BN (F-43m), -0.5% biaxial strain in the (111) plane / GFN1-xTB (tight binding) / strain energy per atom: 0.963 meV/atom / average in-plane stress (tensile positive): -5.347 GPa